First-principles data

compound  system  method  remark  d_min(Y–O) [angstrom]  longest Y–O bond length [angstrom]  length of the Y-O bond to the adsorbed species [angstrom]
(111) facet of Y2O3 in the bixbyite structure, hydroxylated to 3.1 bridging OH per nm²  surface Y atom (bonded to 5 O, and to O of the adsorbate; 1.5 Å below the adsorbate-free surface's top heavy atom; one of 2 alike) beside reacted acetic acid (split into C2H3O2 (on Y) and H (on O)), coverage 0.52 per nm²  r2SCAN+rVV10  other products may be lower  2.17  2.48  2.39